Task: estimate the RPBE result for Ni at the coincidence interface of Cu(111) with Ti(0001) (one solute atom per 0.66 nm², matched at 4:3 surface cells, rotated by 30°, Ti strained by -0.6% and -0.6%) (remark: the same calculation in r2SCAN missed its lab check; an idealized interface, with no sites tried inside the Ti; the conductor would break within itself first).
Answer: free-surface minus interface segregation energy per solute atom (Rice-Wang, negative = embrittling), with the solute on the Ti fracture surface 0.00 eV

Q: What does RPBE give for Zr at the Rh(111)/TiN(111) coincidence interface with Ti-terminated TiN (area per solute 1.00 nm², supercell with 16:13 surface cells, rotation angle 13.9°, in-plane strains in TiN of -0.4% and -0.4%) (remark: the same calculation in r2SCAN missed its lab check; an idealized interface, with no sites tried inside the TiN; the conductor would break within itself first)?
A: The Rice-Wang change in work of separation per solute atom, solute on the TiN fracture surface (negative if embrittling) is 2.98 eV.

Task: estimate the DFT (PBEsol) result for Mg substituting for Ni at the Σ9 (221)[1-10] symmetric tilt grain boundary in CsCl-type NiAl (one solute atom per 0.74 nm²) (remark: not checked against measurements; the cut leaves faces that lie above the crystal's plain ones).
Answer: Rice-Wang strengthening energy per solute atom (positive = strengthening, negative = embrittling), solute in its most stable site on either fracture surface -2.01 eV

Q: What does RPBE give for Nb segregant at the Σ11 (113)[1-10] STGB in fcc Ir (1 solute atom per 0.86 nm²) (remark: only its sign in r2SCAN was checked against measurements)?
A: The solute-induced change in the work of separation per solute atom in the Rice-Wang model, solute staying where cleavage leaves it (negative = embrittling) is 0.51 eV.